formula & system & method & remark & Re-projected weight of the conduction-band edge [%] & conduction band edge spin splitting (minority minus majority) [eV] \\
\hline
Mo-site-doped 2H-MoTe$_{2}$ (P63/mmc) with an atomic ratio Re/(Mo + Re) of 4.17% (5.4×10²⁰ cm⁻³) & bulk layered crystal, periodic array of neutral dopants, at the undoped r2SCAN+rVV10 lattice, site symmetry mm2, no spin-orbit coupling & TASK on r2SCAN+rVV10 geometries & not checked against measurements; another form is close in energy, and other methods may prefer it & 5.8 & 0.024 \\
2H-MoSe2 (P63/mmc) with Re on 12.5% of the Mo sites (2.0×10²¹ cm⁻³) & bulk layered crystal, periodic array of neutral dopants, at the undoped r2SCAN+rVV10 lattice, no spin-orbit coupling & TASK on r2SCAN+rVV10 geometries & not checked against measurements & 17 & 0.103 \\